1. alpha-alumina (R-3c), calcium atom occupying an aluminum lattice site complexed with a chlorine atom occupying an oxygen lattice site, most stable geometry for each charge state: DD-r²SCAN (remark: not checked against measurements) V_rel (q = +1, E_F = VBM) 22.6 Å3, relaxation volume at charge +1, Fermi level at the bottom of the conduction band 30.6 Å3
2. cleavage of the In–As bond by HF in water for the In(OH)2(H2O)-AsH2 cluster model of InAs, 1 extra explicit water, etchant concentration 1 mol dm⁻³, route on which the metal binds the new group first: ωB97M-V/SMD//B3LYP-D4 (remark: this method missed its lab check; the metal has fewer neighbors than in many solids, so may react far more easily than its film; the metal may hold too few waters; ωB97M-V's barriers on metals are below measured ones) ΔE‡_elec(gas) contribution to ΔG‡ (25 °C) 199.7 kJ mol⁻¹, continuum solvation component of the Gibbs free energy barrier at 25 °C -78.2 kJ mol⁻¹, ΔZPE‡ at 25 °C -18.9 kJ mol⁻¹, thermal contribution to the activation enthalpy (excluding zero-point energy) at 25 °C -0.8 kJ mol⁻¹, −TΔS‡ at 25 °C 1.7 kJ mol⁻¹
3. clean GaN (10-10) facet, reaction AsH3(g) → AsH2* + H* (dissociative adsorption; AsH2 goes to the Ga atom and H to the N atom) at two top atoms that face each other across a trough (bare Ga and bare N), 1.32 nm² simulation cell: transition-state theory on ωB97M-V//r²SCAN+rVV10 (remark: r2SCAN+rVV10 missed its lab check on barriers) log10 of the reaction rate per free site in s⁻¹ from the gas at 1 Torr and 1100 °C 4.5, log10 of the rate constant in s⁻¹ from the adsorbed state at 700 °C 11.4, log10 of the rate constant in s⁻¹ from the adsorbed state at 900 °C 11.6, log10 of the rate constant in s⁻¹ from the adsorbed state at 1100 °C 11.8
4. polar orthorhombic hafnium oxide (Pca21), tantalum atom occupying a hafnium lattice site complexed with an interstitial hydrogen atom, charge -1, spin 1/2, about C1 symmetry, nucleus: O with 2 Hf at 2.05 to 2.11 Å, 1 Ta at 2.06 Å and 1 H at 2.28 Å, 2.06 Å from the atom with the most spin: r²SCAN on HSE06 geometries (remark: the electron may be partly the host's own; in a test radical the isotropic part was over 25% off the all-electron value) isotropic ¹⁷O hyperfine constant A_iso -7.17 MHz, uniaxial hyperfine constant b of the oxygen-17 nucleus (A∥ = a + 2b) -6.03 MHz
5. N(CH3)2–H bond-breaking step HN(CH3)2* → N(CH3)2* + H* on Al-terminated D023-ZrAl3(110): rev-vdW-DF2 (remark: this method missed its lab check) forward barrier E_a,fwd, referenced to the adsorbed reactant 1.04 eV, transition-state energy relative to the gas-phase reactant -0.20 eV
6. second intermediate in the aqueous cleavage of the Si-Si bond of SiF3-Si(SiH3)(GeH3)2 (a cluster model of SiGe) by HF, 3 further explicit waters, etchant at 1 mol/L, associative path; at this point: with the bond broken and a new group on the center: ωB97M-V/SMD//B3LYP-D4 IAO net charge q(Si) of the central atom 2.17 e, leaving Si atom charge (IAO) -0.39 e
7. clean Cu(111), C atom (in C11H10Co2O5; bonded to O and Co, and to Cu of the surface; C-O 1.17 Å, C-Co 1.84 Å, C-surface Cu 2.05 Å; one of 2 alike) of the adsorbed product of the step CCTBA → CO* + C11H10Co2O5* (CCTBA dissociates at its Co-C bond), coverage 1.14 × 10¹⁴ cm⁻²: r²SCAN+rVV10 (remark: the product may have lower forms) height relative to the topmost heavy atom of the surface before adsorption 2.1 angstrom
8. the aqueous equilibrium [Ag(H2O)5]⁺ + Br⁻ ⇌ [AgBr(H2O)2] + 3 H2O: PBE0-D3(BJ)/SMD//B3LYP-D4 with no outer waters (remark: the same calculation in ωB97M-V/SMD missed its lab check; the method's mean absolute error on like measurements is 10.0 log units; a structure keeps a stray imaginary mode) log stability constant (log₁₀ K) at 25 °C 14.6
9. HF-covered 4H-SiC(11-20) (11.2 HF per nm², starting from the bare surface), in-plane supercell area: 1.07 nm2: rev-vdW-DF2//r²SCAN+rVV10 (remark: a rebuilt layer, which a real surface needn't reach; r2SCAN+rVV10 missed its lab check on level shifts) vacuum potential energy step change from the unmodified surface, relative to the deep-slab potential 0.81 eV
10. the reaction HCOOH* → COOH* + H* on Ir(211) precovered with 1.8 CH2CHCH2 per nm², 1.09 nm² cell: RPBE//rev-vdW-DF2 (remark: any barrier to entering the layer is left out) transition-state energy relative to the gas-phase reactant -0.05 eV
11. HfZrO4 (Pc), interstitial N, net spin 0 μB at charge +5 and 1 μB at charge +4, in a metastable form at charge +4: HISS (remark: one charge is never the lowest (negative U); an unsure charge correction; the carrier changes its orbital on the way; one vibration describes it poorly; a lower structure may be missing; from an extrapolated curve; such barriers missed their lab check, and real ones can be far lower) classical thermal barrier for electron capture from the 1D configuration-coordinate model, starting charge state +5 0.01 eV
12. Al(CH3)2* → Al(CH3)* + CH3* on the Al/Rh-terminated RhAl(110) surface with 9.9 preadsorbed Al atoms/nm², periodic surface cell of 1.01 square nanometres: harmonic transition-state theory on RPBE//rev-vdW-DF2 (remark: the saddle is mainly another motion than the bond's breaking) base-10 logarithm of the forward reaction rate constant in s⁻¹ at 200 °C 12.6, base-10 logarithm of the forward reaction rate constant in s⁻¹ at 300 °C 12.6, base-10 logarithm of the forward reaction rate constant in s⁻¹ at 400 °C 12.6, base-10 logarithm of the per-site reverse rate constant in s⁻¹ at 300 °C and unit coverages 0.8
13. adsorbate-free Si(001)-(2x1), band of the Si-H stretch of SiH bonded to three Si (one mode per cell) at the reacting site after the step SnH4(g) → SnH3* + H* (at neighbouring atoms of two dimers in one row (bare Si and bare Ge)), slab model with a cell area of 2.4 nm²: DFT-PBEsol (remark: the product may have lower forms) harmonic frequency 2103 cm-1
14. a single In adatom on Ru(0001), with a full layer of H in fcc hollows: rev-vdW-DF2 (remark: the same calculation in r2SCAN+rVV10 missed its lab check on metal adatoms) adsorption energy relative to the free atom (negative = bound) -2.461 eV
15. a-InGaZnO (In:Ga:Zn = 2:3:1), In atom (bonded to 5 O; to 6 O without the defect; 2.54 Å from the defect) at an O vacancy (charge +2; the missing O was bonded to 3 In and 1 Ga; nearest metals In at 2.4 Å, In at 2.4 Å, In at 2.5 Å, Ga at 2.6 Å and Ga at 2.6 Å): LAK on r²SCAN geometries (remark: such values missed their lab check, which had only other elements; a learned potential made the glass; includes a lasting rearrangement of the glass) ¹¹⁵In quadrupolar coupling constant C_Q 230 MHz
16. Si2N2O (Cmc21), Be migration by the interstitial mechanism, path: the lowest for long-range travel along one line, charge +2: DFT-HSE06 (remark: not checked against measurements) E_mig 1.16 eV